rhombohedral BaMgAg2 (space group R-3m); DFT (PBEsol); stiffness matrix element C13 18.72 GPa; stiffness matrix element C33 48.90 GPa; stiffness matrix element C44 13.56 GPa; Voigt-Reuss-Hill Poisson ratio ν_VRH 0.290; speed of sound (longitudinal, polycrystalline) 3.233 km/s; v_t (polycrystal) 1.759 km/s